Compound, System, Functional, Remark, C_Q(¹⁷O) [MHz]
amorphous InGaZnO4 (cooled at 3 K/ps), "O atom (bonded to 2 In and 1 Zn; 2.90 Å from the defect) at interstitial H (charge -1; as a hydroxyl; nearest metals In at 2.5 Å, Zn at 2.6 Å, In at 2.6 Å, Ga at 2.8 Å and Zn at 2.8 Å)", LAK on r2SCAN geometries, "such values missed their lab check; a learned potential made the glass; it may ionize in a larger cell; metals trap two of the electrons, and in HSE06 such forms are almost never as stable as charge +1", 4.14